{"formula": "KTl2AgH4", "sg": "Imm2", "xc": "r2SCAN meta-GGA", "remark": "doubtful: the cell and its end members may not have kept one structure", "mixing energy relative to Tl3AgH4 and K3AgH4 in the Imm2 structure [meV atom⁻¹]": -15.68}